With DFT-r2SCAN, we obtain for the 13 O atoms (those within 4 Å of the defect) at an O vacancy (charge 0; the missing O was bonded to 1 In and 2 Zn; nearest metals Zn at 1.6 Å, In at 1.6 Å, Zn at 1.9 Å, Ga at 3.4 Å and Ga at 3.6 Å) in amorphous In-Ga-Zn oxide (In:Ga:Zn = 1:2:1) (remark: not checked against measurements; a learned potential made the glass) a mean O 1s binding energy shift in the initial-state approximation, relative to the same atoms without the defect of -0.04 eV.
With DD-r2SCAN, we obtain for a substitutional Mg impurity at the Sc site next to a substitutional Mg impurity at the Sc site in cubic scandium sesquioxide (global-minimum configuration found for each charge state) (remark: not checked against measurements) an algebraically smallest eigenvalue of P_ij, the elastic dipole tensor, in the 0 charge state (positive if the crystal expands) of -10.2 eV, a median of the three elastic dipole tensor eigenvalues for the defect with charge 0 (positive when the crystal tends to expand) of -1.7 eV and a P_1 in the 0 charge state (elastic dipole principal values ordered P_1 ≥ P_2 ≥ P_3, positive for dilatation of the crystal) of 2.6 eV.
Calculations on a substitutional Sc impurity at the Zn site in zinc-blende ZnS [F-43m, #216] with DD-RSH-CAM (remark: this method missed its lab check on levels) yield a ZPL energy for hole capture by the 0 charge state of 3.59 eV, an E_rel (h⁺ capture at q = 0) of 0.35 eV, an avg. phonon energy (h⁺ capture at q = 0) of 38 meV, a lower bound on the HR factor for hole capture at charge 0 of 9.3, a classical activation barrier to radiationless hole capture at a centre of charge 0 of 7.47 eV and an emission peak energy for radiative hole capture in charge state 0 of 3.24 eV.
With rev-vdW-DF2//r2SCAN+rVV10, we obtain for the etch step (*Sb)2GaF → the surface without it + GaF(g) (GaF leaving; once the site has reacted with 1 HF) on clean GaSb(110) surface (cell area 1.58 nm²) (remark: not checked against measurements) a ΔE_rxn (to separated products) of 1.09 eV and a desorption energy (E_des) of the gas-phase product of 0.88 eV.
Calculations on the reaction of the OH⁻ anion with SiF3–OSiH3 (model compound for SiO2) that cleaves the Si–O linkage in water (1 further explicit water, etchant at 1 mol/L, associative path) with ωB97M-V/C-PCM//B3LYP-D4 (remark: this method missed its lab check; with so few waters the separated reactants lie too high, so the etchant seems too reactive) yield a free energy of the pre-reaction complex with respect to the isolated reactants at 25 °C of 29.9 kJ mol⁻¹, a Gibbs free energy change for forming the intermediate adduct from the separated reactants at 25 °C of -126.7 kJ mol⁻¹, a relative Gibbs energy of TS2 (Si-O cleavage and H transfer, 25 °C, separated reactants = 0) of -42.0 kJ mol⁻¹ and a free energy of the product complex with respect to the isolated reactants at 25 °C of -116.9 kJ mol⁻¹.
With DFT-r2SCAN, we obtain for ZnO (P63mc) at a doping level of 1.2×10²¹ cm⁻³ (2.78% substitution of Zn by Bi) (periodically repeated neutral dopants, lattice constants fixed at the undoped r2SCAN values, no SOC) (remark: the same calculation in HSE06 missed its lab check) a Burstein–Moss shift of the undoped host at the same electron concentration in the rigid-band approximation of 1.353 eV, a rigid-band electron optical effective mass of the undoped host at equal carrier density of 0.470 mₑ and an unscreened Drude plasma frequency of the pure host with equivalent rigid-band electron doping of 1.86 eV.
Calculations on indium interstitial close to the amorphous HfO2/amorphous In3GaZn2O8 interface (0.5 Å into the amorphous HfO2 from interface 1, bonded to 5 O at charge +3, bonded to 5 O + 1 Zn at charge +1, Fermi level at the VBM of amorphous In3GaZn2O8, against tetragonal In) with DFT-HSE06 (remark: one site in one model; includes a wider rearrangement of the stack; the defect moves or rebonds away from this site; a hybrid's energy for a metal is a doubtful reference; not checked against measurements) yield a defect formation energy in charge state +3 of -4.74 eV and a defect formation energy in charge state +2 of -1.48 eV.
With PBEsol on HSE06 geometries, we obtain for a substitutional Sc impurity at the Si site in β-trisilicon tetranitride (charge 0, spin 1/2, about Cs symmetry, nucleus: N with 3 Si at 1.71 to 1.74 Å, 2.74 Å from the atom with the most spin, mean of 2 alike) an isotropic hyperfine parameter A_iso of ¹⁴N of 0.04 MHz, a ¹⁴N dipolar HFCC A_dip (A∥ = A_iso + 2A_dip) of 1.50 MHz, a ¹⁴N NQCC of -2.06 MHz and a spin density integrated over the atom's Voronoi cell of 0.025 electrons.
With r2SCAN+rVV10 on rev-vdW-DF2 geometries, we obtain for an ordered monolayer of the phosphonic acid C12H27O3P (R-PO(OH)2 → RPO3H* + ½ H2, R = dodecyl) on β-Mo2N, clean (001) surface (2-molecule cell, 3.69 molecules/nm²) (remark: not checked against measurements; r2SCAN+rVV10's magnetism here may be an artefact; the uncoated surface has a lower, rebuilt form; protons moved, so the layer isn't quite the equation's product) an energy change per molecule on reaction of the gas with the uncoated surface (negative if energy is released) of -4.34 eV.
Calculations on missing O atom near the interface of an Al2O3 film on In0.5Ga0.5As(110) (2.5 Å into the amorphous Al2O3 from interface 2, the lower (110) face of In0.5Ga0.5As against Al2O3, at a site bonded to 3 Al) with DFT-HSE06 (remark: one site in one model; shallow levels aren't counted; includes a wider rearrangement of the stack; a lower structure may be missing) yield an equilibrium charge state with E_F = E_VBM of In0.5Ga0.5As of 2 e and a stable charge state at the CBM of In0.5Ga0.5As of 0.00 e.
Calculations on Cl on O's site next to La on Zr's site in monoclinic ZrO2 [P21/c] (charge +2, on the O site with 3 Zr at 2.05 to 2.16 Å, atom: O with 1 Cl at 1.81 Å, 2 Zr at 2.20 to 2.27 Å and 1 La at 2.43 Å, 1.8 Å from the defect) with DFT-r2SCAN yield a ground-state q_Bader(O) of -0.99 e and a shift in the QTAIM atomic charge of O from its value in the defect-free crystal of 0.31 e.
With rev-vdW-DF2, we obtain for interstitial fluorine just below the Co/Si-terminated (100) surface of CoSi (least strongly bound atom of the F adlayer (5.1 nm⁻², 4 per cell), lowest-energy site at a depth of 2.15 to 4.3 Å, other adatoms remaining on the surface) (remark: metastable, as a structure with a displaced host atom lies lower) a max. host atom displacement (combined effect of all F in the cell) of 0.92 Å and a host deformation energy E_def (per cell, all F atoms combined) of 2.53 eV.
Calculations on a Ga atom (bonded to 4 O; 3.87 Å from the defect) at interstitial H (charge -1; as H on metal; nearest metals Ga at 1.7 Å, In at 2.0 Å, Ga at 2.6 Å, In at 3.6 Å and Ga at 3.7 Å) in amorphous In-Ga oxide (In:Ga = 3:1) with DFT-r2SCAN (remark: not checked against measurements; a learned potential made the glass; usually not the lowest form at this charge; without the cell's charged background, about 0.2 eV higher per unit of positive charge; with the core hole its sign may differ) yield an initial-state Ga 1s binding energy relative to the average for gallium in the defect-free film of -0.23 eV and an initial-state Ga 1s core-level shift (CLS) from the same atom's binding energy in the pristine structure of -0.10 eV.
Calculations on a Ge dangling bond back-bonded to three Ge atoms near the SiO2/Ge(001) interface (1.1 Å into the Ge from interface 2, total charge 0, reaction: Ge• + HF → Ge-F + H) with LC-ωPBE (remark: one path at one site in one model; not checked against measurements) yield an initial-state energy relative to the isolated neutral dangling bond and gas-phase HF of -0.24 eV, a FS energy referenced to the separated reactants, neutral dangling bond and gas-phase HF of 1.30 eV and a reaction energy from isolated reactants to isolated products of 1.29 eV.
With binary-encounter-Bethe (BEB) theory on Hartree-Fock orbitals with an ωB97M-V threshold, we obtain for gaseous SnF(hmds) (name: (bis(trimethylsilyl)amido)fluorotin) (remark: this method missed its lab check) a peak electron-impact total ionization cross section (TICS) of 29.3 Å².
Calculations on the vapor-phase conversion of RuH2(PF3)3 into RuH2(SiH2Cl)Cl(PF3)3 via SiH2Cl2 oxidative addition with ωB97X-D3(BJ) yield an entropy of activation at 298 K and 1 bar (singlet pathway, from separated reactants) of -199.9 J/(mol K) and a zero-point energy of the singlet transition state relative to the separated reactants of 6.2 kJ mol⁻¹.
With PBEsol on HSE06 geometries, we obtain for Sb on Ge's site next to a vacancy of Ge in diamond-cubic Ge [Fd-3m] (at the measured lattice, charge 0, spin 1/2, about Cs symmetry, nucleus: Ge with 3 Ge at 2.47 Å, with the most spin) (remark: another electronic state than HSE06's; the isotropic part lacks core polarization) an a_iso(⁷³Ge) of -5.19 MHz and a ⁷³Ge axial hyperfine parameter b (defined by A∥ = a + 2b) of -0.71 MHz.
Calculations on F grain-boundary diffusion in the Σ = 11 (113)[1-10] symmetric tilt GB of FCC Rh with RPBE (remark: the same calculation in r2SCAN missed its lab check) yield a relative energy of substitutional F, referenced to the most stable F state there of 0.00 eV, an energy of the F–vacancy pair on the Rh lattice sites above the F ground-state configuration there of 0.77 eV and an interstitial F energy relative to the most stable F site there of 1.30 eV.
Calculations on Zn on Al's site in α-Al2O3 [R-3c] (net spin 1 μB at charge 0 and 0 μB at charge -1) with HISS (remark: such values missed their lab check) yield a vertical PL energy, conduction band electron captured by the defect at q = 0 of 6.41 eV, a vertical absorption energy for exciting an electron from the defect at charge -1 to the conduction band of 9.12 eV, a vertical emission energy for radiative hole capture at charge state -1 of 0.32 eV and a vertical absorption energy for exciting a valence band electron to the defect at charge 0 of 3.03 eV.
With DFT-r2SCAN, we obtain for an O atom (bonded to 3 In and 1 Zn; to 3 In without the defect; 3.55 Å from the defect) at interstitial H (charge -1; as a hydroxyl; nearest metals In at 2.4 Å, Ga at 2.5 Å, In at 2.8 Å, In at 2.8 Å and In at 3.2 Å) in a-InGaZnO (In:Ga:Zn = 2:1:1) (remark: not checked against measurements; a learned potential made the glass; it may ionize in a larger cell; metals trap two of the electrons, and in HSE06 such forms are almost never as stable as charge +1; includes a lasting rearrangement of the glass; without the cell's charged background, about 0.2 eV higher per unit of positive charge; with the core hole its sign may differ) an initial-state O 1s binding energy relative to the average for oxygen in the defect-free film of -0.06 eV and an initial-state O 1s core-level shift (CLS) from the same atom's binding energy in the pristine structure of 0.38 eV.
Calculations on the gas-phase dissociative electron attachment e⁻ + MgCp(SiH3) → MgCp + SiH3⁻ with r2SCAN-D4//ωB97X-D3(BJ) (remark: not checked against measurements) yield a thermochemical threshold at 0 K of 1.15 eV.
Calculations on MgO(111) (hydroxylated, initial bridging OH: 13.1 nm⁻², OH replaced by F: 6.6 nm⁻²) (cell area 0.92 nm²) with HSE06//r2SCAN+rVV10 yield a vacuum level shift relative to the unmodified surface, referenced to the electrostatic potential deep in the slab of 1.93 eV.
Calculations on the aqueous conversion of [Ti(C4H5O6)(OH)2(H2O)2]⁺ (distorted octahedral, singlet, ligand bound by 1 alcohol O and 1 alcohol OH, protonated at carboxyl O ×2 and coordinated alcohol O) to [Ti(C4H5O6)(OH)2(H2O)3]⁺ (octahedral, singlet, ligand bound by 1 carboxyl O, protonated at alcohol O ×2 and carboxyl O) (balanced by liquid water; ligand, in any protonation state: L-tartrate) with PBE0-D3(BJ)/SMD//B3LYP-D4 with no outer waters (remark: not checked against measurements) yield a ΔG°(25 °C) of 12.1 kJ mol⁻¹.
With DD-r2SCAN, we obtain for a substitutional vanadium impurity at the Si site next to a substitutional P impurity at the Si site in 4H-carborundum [P63mc, #186] (global-minimum configuration found for each charge state) (remark: the pair may not be bound; not checked against measurements) a P_min (q = +2, E_F at VBM), lowest principal value of the elastic dipole tensor P_ij (P > 0 for expansion) of -9.3 eV, an elastic dipole tensor, middle principal component, q = +2, E_F at VBM, positive if the defect expands the lattice of 2.4 eV and a largest eigenvalue of the defect force-dipole tensor at charge +2, with the Fermi level at the valence band edge (positive when the defect expands the lattice) of 5.2 eV.